Simulation summary

DFT (r2SCAN) gives Tl₃LaO₆ (Ia3̄, cubic) a ρ of 8.89 g/cm^3, an energy above the convex hull of competing phases of 79 meV atom⁻¹ and an atomisation energy per atom of 4.15 eV atom⁻¹. the study of a defect (r²SCAN, against HSE06's band edges) gives interstitial O (Oᵢ) in wurtzite ZnS (P6₃mc, hexagonal) an E_f(defect) at EF = (EV + EC)/2 for the most favorable chemical potentials of 2.07 eV and an energy to form the interstitial from its elemental reservoir at a mid-gap Fermi level of 0.21 eV. DFT (r2SCAN) gives La₄WSi₅O₁₈ (P1, triclinic) a shear modulus of 23 GPa and an elastic modulus (E) of 63 GPa. r²SCAN+rVV10 gives GdCuZn₂ (Cmcm, orthorhombic) a computed bandgap of 0.0 eV.